Computed values

hybrid DFT (HSE06) predicts that a complex of a silicon substitutional on zirconium and a tantalum substitutional on zirconium in monoclinic ZrO2 (space group No. 14) (charge 0, spin 1/2, about C1 symmetry, nucleus: Zr with 7 O at 2.04 to 2.28 Å, 3.47 Å from the atom with the most spin) (remark: hardly checked against measurements for such a metal; this charge is never the stable one; the isotropic part is numerically unsure by about 3 MHz; the isotropic part lacks core polarization) has an isotropic component of the ⁹¹Zr hyperfine tensor of -7.58 MHz. hybrid DFT (HSE06) predicts that a gold substitutional on hafnium in ordered Hf0.5Zr0.5O2 (space group No. 7) (polar orthorhombic phase, Hf and Zr in alternate (001) planes, charge -2, spin 1/2, about C1 symmetry, nucleus: Zr with 7 O at 2.05 to 2.23 Å, 3.44 Å from the atom with the most spin) (remark: hardly checked against measurements for such a metal; the isotropic part is numerically unsure by about 3 MHz; the isotropic part lacks core polarization) has an isotropic component of the ⁹¹Zr hyperfine tensor of 2.81 MHz.